| Compound | Symmetry | Method | Density of states within about 0.2 eV of the Fermi level [states/eV per atom] |
|---|---|---|---|
| Ag1 Al1 As2 Ca1 | No. 47 | PW91 | 0.345 |